Calculations on the (110) surface plane of LiMgCuAl [F-43m] with DFT (PBEsol) yield a work function of 3.66 eV.
When SrO2 (tetragonal, I4/mmm) is measured, the density is 4.78 g/cm³ (298 K). With DFT (r2SCAN), we obtain for SrO₂ (strontium peroxide) [C2/c] a crystal density of 4.41 g/cm3 and a cohesive energy per atom of 4.57 eV atom⁻¹.
With hybrid DFT (HSE06), we obtain for Cu₂ZnIn₂S₅ [I-42d] a calculated VBM–CBM gap of 1.49 eV.
Calculations on a neutral Bi-site vacancy in BiGaO₃ [R3c] (Bi-rich) with DFT (r2SCAN) yield a defect formation energy of 6.49 eV.
With DFT (r2SCAN), we obtain for Mo₃Mn₃B₈ [Pmm2] an energy cost of the most favourable interchange of two atoms of different species of 0.34 eV.
Calculations on TaNi₆Al [P6₃/mmc] with revTPSS yield a calculated VBM–CBM gap of 0.00 eV.
With hybrid DFT (HSE06), we obtain for Cd₃ZnSe₄ [I-42m] a calculated minimum direct energy gap of 1.69 eV and a calculated SOC-corrected band gap of 1.55 eV.
With G0W0@r2SCAN, before the exciton, we obtain for CsDy(C2O4)(SO4)·H2O [P21/c] (remark: 4f levels left out) a calculated fundamental gap from G0W0 without electron–hole interaction of 7.31 eV.
With DFT (r2SCAN), we obtain for W11Cr5 [Pm] a ΔEf of 0.15 eV atom⁻¹.
Calculations on the (210) surface plane of FeB-type titanium monosilicide [Pnma] with DFT (r2SCAN) (remark: on (210), C next to Ti, H to Si and Ti) yield a kinetic barrier to dissociation of surface-bound CH₄ with the r2SCAN meta-GGA of 1.24 eV, a r²SCAN barrier height Eb for dissociative chemisorption of gaseous CH₄ of 1.08 eV, a CH₄ dissociated-state energy with the fragments next to each other (r2SCAN meta-GGA) of 0.81 eV and an ETS(CH₄ dissociation, r²SCAN) of 1.08 eV.
With DFT (r2SCAN), we obtain for 1T-lithium titanium disulfide [P-3m1] a G of 47 GPa and a modulus of elasticity in tension of 112 GPa.
With r2SCAN+rVV10, we obtain for the (112) surface of SnSiSe2 [Pmc21] a surface energy σ of 0.46 J/m2.
With hybrid DFT (HSE06), we obtain for BaLa2O4 [Pnma] an n-type Fermi surface complexity factor Nv*K* from HSE06 of 1, a HSE06 electron effective mass along the lightest direction of 0.58 mₑ, a HSE06 electron effective mass along the heaviest direction of 1.21 mₑ, a minimum vertical separation between the two lowest conduction bands near the CBM (HSE06) of 0.35 eV, an assured HSE06 conduction-band complexity factor of 1 and an assured HSE06 electron DOS effective mass of 0.83 mₑ.
With r2SCAN+rVV10, we obtain for the (231) surface plane of FeIn₃Al₈Sb₁₂ [P1] a surface energy σ of 0.71 J/m2.
Calculations on Y₇WMo₈F₄₈ [R-3] with r2SCAN+U yield a bulk modulus B0 of 8 GPa.
With r2SCAN+rVV10, we obtain for interstitial C in Ge₂SbTe₄ [C2/m] a binding energy of a single interstitial C atom of -2.51 eV, a V(host + one C atom) − V(host) of 7.3 Å3 and a change in total magnetic moment of the cell on adding one C atom of 0.00 Bohr magnetons.
Calculations on Ca₇FeNb₈F₄₈ [P-1] with DFT (r2SCAN) (remark: the magnetic order is undecided) yield a net magnetization of 0.06 μB/atom.
Calculations on HfPdGe [P2₁/m] with RPBE yield a ΔE_CO* (RPBE) of -1.633 eV.
With DFT (r2SCAN), we obtain for the (10-11) surface plane of Hf₆CN [P-31c] a surface energy σ of 2.30 J/m2.
Calculations on Mn₃NiP₂ [Pmc2₁] with DFT (r2SCAN) yield a crystal density of 6.24 g/cm3, an energy relative to competing phases of -11 meV per atom, a cohesive energy per atom of 4.13 eV atom⁻¹ and a N(EF) of 0.16 per eV per atom.
Calculations on Y₂Sc₃Pd₄Si₆ [Immm] with DFT (r2SCAN) yield a G of 67 GPa and a modulus of elasticity in tension of 169 GPa.
Calculations on SrRh4Ge6 [I-42m] with DFT (r2SCAN) yield a bulk modulus B0 of 133 GPa.
Calculations on the (110) surface plane of Al₂GeSe [I-42d] with band alignment in G0W0 (on r2SCAN's bands) yield an IP (G0W0) of 6.00 eV, an electron affinity χ at the G_0W_0 level of 3.90 eV, a G0W0 driving force for photocatalytic hydrogen evolution at pH 7 of 0.13 eV, an O₂/H₂O redox energy at pH 7 relative to the G0W0 quasiparticle VBM of 0.74 eV and a limiting driving force for water splitting at pH 7 on the most stable surface (G0W0) of 0.13 eV.
With DFT (r2SCAN), we obtain for the (012) surface plane of MgNiAl₄ [Pmma] (no spin) a work function of 4.16 eV.